Calculations on an O atom (bonded to 2 In and 1 Ga; 3.99 Å from the defect) at an O vacancy (charge +2; the missing O was bonded to 4 In; nearest metals In at 2.1 Å, In at 2.2 Å, In at 2.6 Å, In at 2.9 Å and In at 3.5 Å) in amorphous In-Ga-Zn oxide (In:Ga:Zn = 2:1:1) with DFT (r2SCAN) (remark: not checked against measurements; a learned potential made the glass; without the cell's charged background, about 0.2 eV higher per unit of positive charge; with the core hole its sign may differ) yield an initial-state O 1s binding-energy shift (relative to its element's mean in the defect-free film) of -0.12 eV and an initial-state O 1s binding-energy shift (relative to the same atom without the defect) of 0.19 eV.
Calculations on interstitial Fe in α-quartz SiO2 in P3221 (charge +1, spin 3/2, about C2 symmetry, nucleus: Fe with 4 O at 2.11 Å, part of the defect and with the most spin) with r2SCAN on HSE06 geometries yield a net spin on the atom (in its Voronoi cell) of 2.903 electrons.
With rev-vdW-DF2, we obtain for Mo/N-terminated β-Mo2N(001) with adsorbed MoO(NH2)(OH) a net Bader charge on the adsorbate of -0.87 e, a work function change on adsorption (one adsorbate per 1.08 nm²) of -0.14 eV and a highest harmonic wavenumber of the adsorbate of 3515 cm-1.
Calculations on a Te substitutional (TeSi) in diamond cubic Si in Fd-3m, cubic (energetically preferred configuration in each charge state) with hybrid DFT (HSE06) yield a relaxation volume (charge +2, Fermi level at the valence band top) of 13.5 Å³, a relaxation volume (charge +2, Fermi level at the conduction band bottom) of 7.8 Å³, a slope of the formation energy with tensile biaxial strain in the (001) plane (charge +2, Fermi level at the valence band top) of -104 meV/% and a slope of the formation energy with tensile strain under uniaxial stress along [110] (charge +2, Fermi level at the valence band top) of -48 meV/%.
Calculations on the surface ring cyclo[C(CH3)(SiI)CHCHCHCH] on Si-terminated PtSi(011) (in the setting with b < a < c) with RPBE//rev-vdW-DF2 (remark: the same calculation in rev-vdW-DF2 missed its lab check) yield a formation energy (against CH4(g), SiH4(g), HI(g) and H2(g)) of 6.41 eV.
With r2SCAN-D4//PBE0-D3(BJ), we obtain for the gas-phase reaction Ta(NEtMe)5 → Ta(NHMe)(NEtMe)4 + C2H4 (remark: not checked against measurements) a reaction enthalpy at 298 K of 72.9 kJ/mol.
With HSE06-D3(BJ)//r2SCAN+rVV10, we obtain for the etch step (*Ge)2(*GeH)GeF + HF(g) + NH3(g) → (*Ge)(*GeH)GeF2 + *GeH + NH3(g) (HF breaking the Ge-Ge back bond, with NH3 as the proton's relay) on dimerized Ge(100)-(2×1) with one terminal Ge-H bond per dimer atom (1.28 nm² slab model) (remark: not checked against measurements) a co-adsorption energy of both molecules before reaction (negative if bound) of -1.12 eV, a reaction energy (from the separated reactants to the separated products) of 0.21 eV, a reaction energy (from the separated reactants to the adsorbed products, before desorption) of -0.12 eV and a desorption energy of the gaseous product of 0.33 eV.
With scalar-relativistic r2SCAN, we obtain for an isolated pair of neutral Kr and Au atoms (lowest electronic state found, relative to the separate atoms) (remark: not checked against measurements) an interaction energy (0.8 Å apart) of 627.6 eV, an interaction energy (0.9 Å apart) of 385.9 eV, an interaction energy (1 Å apart) of 239.9 eV, an interaction energy (1.1 Å apart) of 151.6 eV, an interaction energy (1.2 Å apart) of 97.30 eV and an interaction energy (1.3 Å apart) of 63.19 eV.
Calculations on InAs (F-43m) with Si on 1.56% of the As sites (2.8×10²⁰ cm⁻³) (periodic array of neutral dopants, at the undoped r2SCAN+rVV10 lattice, no spin-orbit coupling) with LAK on r2SCAN geometries (remark: not checked against measurements) yield a Fermi level below the valence band edge (undoped host with as many holes in jellium) of 0.111 eV.
Calculations on a Zn atom (bonded to 4 O; 2.90 Å from the defect) at interstitial H (charge +1; as a hydroxyl; nearest metals Zn at 2.5 Å, Ga at 2.7 Å, In at 2.8 Å, Zn at 2.9 Å and Zn at 3.0 Å) in low-density a-InGaZnO4 (ρ = 5.53 g/cm³) with DFT (r2SCAN) (remark: not checked against measurements; a learned potential made the glass; without the cell's charged background, about 0.2 eV higher per unit of positive charge; with the core hole its sign may differ) yield an initial-state Zn 1s binding-energy shift (relative to its element's mean in the defect-free film) of -0.05 eV and an initial-state Zn 1s binding-energy shift (relative to the same atom without the defect) of 0.10 eV.
Calculations on MoCl5 adsorbed on a full inhibitor layer of bis(dimethylamino)dimethylsilane (bound by SiMe2(NMe2)2 + H* → SiC4H12N* + C2H7N; 1.4 per nm²), less one molecule per cell, on Cu2O(100) with a bridging OH density of 5.6 nm⁻², as a model of the native oxide on Cu (slab cell with a surface area of 1.43 nm²) with transition-state theory on rev-vdW-DF2//r2SCAN+rVV10 (remark: not checked against measurements; with estimated vibrations) yield a Arrhenius activation energy of molecular desorption (400 °C) of 2.17 eV, a log10 of the rate constant of molecular desorption in s⁻¹ (250 °C) of -4.0, a log10 of the rate constant of molecular desorption in s⁻¹ (400 °C) of 0.7 and a log10 of the rate constant of molecular desorption in s⁻¹ (550 °C) of 3.6.
With rev-vdW-DF2, we obtain for Ru(10-15) with adsorbed CCC a net Bader charge on the adsorbate of -1.09 e, a work function change on adsorption (one adsorbate per 1.35 nm²) of 0.16 eV and a highest harmonic wavenumber of the adsorbate of 1579 cm-1.
Calculations on CH3C* → CH3* + C* on Al/Sc-terminated Al3Sc(111) with r2SCAN+rVV10//rev-vdW-DF2 (remark: not checked against measurements; an adsorbed atom has sunk below the surface) yield a reaction energy (each species adsorbed separately) of -0.43 eV.
Calculations on the gas-phase dissociation AlMe2(CH2SiMe3)⁻ → AlMe(CH2SiMe3)⁻ + CH3 with ωB97M-V//ωB97X-D3(BJ) (remark: not checked against measurements; the ion is at best metastable) yield a dissociation energy at 0 K of 2.51 eV.
Calculations on N on O's site next to interstitial H in alpha-Al2O3 in R-3c (charge +1, spin 1/2, about C1 symmetry, nucleus: Al with 5 O at 1.78 to 1.99 Å and 1 N at 2.22 Å, 2.22 Å from the atom with the most spin) with r2SCAN on HSE06 geometries (remark: the isotropic part lacks core polarization) yield an isotropic ²⁷Al hyperfine coupling a of -15.7 MHz and an axial ²⁷Al hyperfine coupling b (A∥ = a + 2b) of 2.23 MHz.
With rev-vdW-DF2//r2SCAN+rVV10, we obtain for the reaction N-H* + Ru(tmm)(CO)3 → N-Ru(CO)3(tmm·H)* (Ru(tmm)(CO)3 = tricarbonyl(trimethylenemethane)ruthenium) on a-Si3N4 with 4.3 F/nm² and 4.3 NH/nm² (slab cell with a surface area of 1.16 nm²) (remark: r2SCAN+rVV10 missed its lab check on barriers; its edge-sharing tetrahedra may be unusually reactive; one patch of a glass that a learned potential made; the saddle may be that of another motion; the slab has a lower form) an activation barrier (from the adsorbed state) of 1.41 eV and a transition-state energy (relative to the separated reactants) of 0.81 eV.